DFT-LDA run on Mg₂Zn₂SeTe₃ (Pm), Sb at the Te position (site 3 of 3), at +2% equibiaxial strain parallel to the (001) plane ({0001} in the hexagonal setting), 1 of every 12 replaced (remark: doubtful) finished: net spin moment of the cell = 0.179 μB, largest spin moment on one atom = 0.035 μB
PBE+D3 run on c-BN, Si at the N position, 1 out of 27 (remark: doubtful: the moment doesn't fit the electron count, so bands are partly filled on this k-mesh) finished: net spin moment of the cell = 0.775 μB, largest spin moment on one atom = 0.159 μB
r2SCAN+rVV10 run on WMo3S8 (Pmm2), Sb substituting for S (site 1 of 4), 1 in 16 (remark: doubtful: the moment doesn't fit the electron count, so bands are partly filled on this k-mesh) finished: net spin moment of the cell = 0.875 μB, largest spin moment on one atom = 0.163 μB
rVV10 run on calcite-type GaBO₃, Sn at the Ga position, 1 out of 8 finished: net spin moment of the cell = 0.924 μB, largest spin moment on one atom = 0.365 μB
DFT (PBEsol) run on Rb₂Hf₂O₅ (P4/mmm), neutral Rb vacancy (8-fold site), 36-atom host supercell (remark: doubtful: the moment doesn't fit the electron count, so bands are partly filled on this k-mesh) finished: net spin moment of the cell = 0.557 μB, largest spin moment on one atom = 0.034 μB
vdW-DF-C09 run on γ-Mg₂SiO₄, Ga at the Si position, 12.5% Ga-doped finished: net spin moment of the cell = 1 μB, largest spin moment on one atom = 0.095 μB
DFT (PBEsol) run on InGa₂Al₂As₅ (R3m), Sn at the As position (next to 4 Al), 1 out of 20 (remark: doubtful: the moment doesn't fit the electron count, so bands are partly filled on this k-mesh) finished: net spin moment of the cell = 0.506 μB, largest spin moment on one atom = 0.055 μB
PBE0 run on InGa₂P₃ (P3m1), neutral P vacancy (next to 1 Ga and 3 In), 24-atom host supercell (remark: doubtful) finished: net spin moment of the cell = 0.500 μB, largest spin moment on one atom = 0.066 μB